First-principles data

LaSO (space group Cmce, orthorhombic), -3.6% biaxial strain in the (010) plane, other dimensions held by DFT (r2SCAN) -> conduction-band effective mass 0.67 m0
ScTaN₂O (space group P4mm, tetragonal), at 10 GPa by hybrid DFT (HSE06) -> conduction-band effective mass 0.28 m0
C₂₂H₁₂S₄ (space group P1̄, triclinic), at 3 GPa by r²SCAN+rVV10 -> conduction-band effective mass 2.43 m0
CsHgScCl₆ (space group P312, trigonal) by DFT (PBEsol) -> conduction-band effective mass 0.92 m0